Calculated properties

The band of the antisymmetric C-H stretch of CH2 bonded to C and O (mixed with the antisymmetric C-H stretch of CH3 bonded to C; one mode per cell) at the reacting site after the step O-H* + SiMe3(OEt) → O-SiMe2(OEt)* + CH4 on amorphous SiO2 with 4.1 OH/nm² (in-plane cell area of 1.5 nm²) was studied in r2SCAN+rVV10 (remark: such values missed their lab check in r2SCAN+rVV10; one small patch, and a learned potential made the glass; the product may have lower forms), where its vibrational frequency in the harmonic approximation equals 3082 cm^-1, its 0→1 transition wavenumber (Morse oscillator estimate) equals 2955 cm^-1 and its harmonic frequency of the deuterated isotopologue (D replacing H) equals 2284 cm^-1.